First-principles data

DFT (PBEsol) run on Hg1 Mg2 O6 Zn3 in #5 finished: hole mass (harmonic mean over directions) = 0.508 m_e, energy of mixing from MgZnO2 and HgZnO2 in the P-4m2 structure = 6.267 meV/atom
PBE+rVV10L run on 3R-tungsten disulfide, nanosheet, 1L (remark: doubtful) finished: hole mass (harmonic mean over directions) = 0.402 m_e
DFT (LDA) run on 1T-hafnium disulfide, nanosheet, thickness of 2 layers finished: hole mass (harmonic mean over directions) = 0.248 m_e
DFT (LDA) run on potassium tetrabromopalladate(II) in #123 (remark: doubtful) finished: hole mass (harmonic mean over directions) = 3.229 m_e
DFT (LDA) run on Ge1 Mg2 O2 Se2 in #8 (remark: doubtful: the gap is so narrow that the bands may be inverted) finished: hole mass (harmonic mean over directions) = 1.075 m_e
RPBE+D3 run on In4 S1 Se3 in #31, nanosheet, thickness of 2 layers finished: hole mass (harmonic mean over directions) = 2.673 m_e
PBE+D3(BJ) run on SnGeSe3S in P1 finished: hole mass (harmonic mean over directions) = 0.414 m_e
PW91 run on Na2BiNbO6 in Fm-3m (remark: doubtful) finished: hole mass (harmonic mean over directions) = 1.559 m_e
rev-vdW-DF2 run on Ag1 Bi1 Cl2 O1 in #63, nanosheet, 1L (remark: doubtful) finished: hole mass (harmonic mean over directions) = 1.491 m_e
DFT (r2SCAN) run on rhombohedral molybdenum disulfide, nanosheet, 1L finished: hole mass (harmonic mean over directions) = 0.558 m_e
DFT (PBEsol) run on Ge1 N4 Sn2 in #122 (remark: doubtful) finished: hole mass (harmonic mean over directions) = 1.284 m_e
PBE+D3(BJ) run on hexagonal gallium(II) sulfide, nanosheet, thickness of 2 layers (remark: doubtful) finished: hole mass (harmonic mean over directions) = 4.281 m_e
DFT (LDA) run on Sn2S3Se in Cm, sheet, 1 layer finished: hole mass (harmonic mean over directions) = 0.439 m_e
DFT (PBE) run on K1 Li1 O6 Ta2 in #146 finished: hole mass (harmonic mean over directions) = 1.646 m_e
PBE+D3(BJ) run on Bi2 S3 Sb2 Se1 Te2 in #8, nanosheet, thickness of 2 layers (remark: doubtful) finished: hole mass (harmonic mean over directions) = 0.532 m_e
DFT (PBE) run on La1 Nb1 O3 Pb2 S3 in #25 finished: hole mass (harmonic mean over directions) = 1.007 m_e
DFT (PBEsol) run on Al2B2PN3 in Fmm2 (remark: doubtful) finished: hole mass (harmonic mean over directions) = 0.652 m_e
DFT (LDA) run on Ga3AlP4 in Amm2 finished: hole mass (harmonic mean over directions) = 0.229 m_e
PBE+D4 run on C1 Ca1 Mg1 O6 Si1 in #146 (remark: doubtful) finished: hole mass (harmonic mean over directions) = 7.369 m_e
SCAN run on Al1 Sb2 Sc1 in #160 finished: hole mass (harmonic mean over directions) = 0.367 m_e
DFT (LDA) run on gadolinium orthogallate in #161 finished: hole mass (harmonic mean over directions) = 1.904 m_e, largest spin moment on one atom = 6.789 μB
DFT (PBEsol) run on HfZrSn2O8 in P-1 finished: hole mass (harmonic mean over directions) = 1.709 m_e, energy of mixing from HfZr3O8 and HfSn3O8 in the C2/m structure = 21.59 meV/atom
DFT (PBEsol) run on Al1 Ga4 In1 O12 Sc2 in #1 finished: hole mass (harmonic mean over directions) = 5.096 m_e, shear modulus (Hill average) = 54.86 GPa, Young's modulus (Hill average) = 146.9 GPa, highest zone-centre vibration of the computed cell = 748.7 cm⁻¹, energy of mixing from Ga2ScAlO6 and Ga2ScInO6 in the P1 structure = -16.50 meV/atom
DFT (PBE) run on K1 O3 Pd2 in #166 (remark: doubtful) finished: hole mass (harmonic mean over directions) = 1.157 m_e